Within r²SCAN, gallium dibromide (GaBr2) (Pnna) is found to have a me* of 1.11 mₑ.
Within r²SCAN, N-niobium pentoxide is found to have a me* of 0.75 mₑ. In experiments on Nb2O5 (α), the electron mass is 4 m_e (oxygen-deficient, n-type, Seebeck effect).
Within r2SCAN, over all directions, rock-salt yttrium nitride is found to have a me* of 0.23 mₑ.
Within HSE06 with spin-orbit coupling where it matters, over all directions, In2TeS4 (I4/m) is found to have a me* of 0.33 mₑ.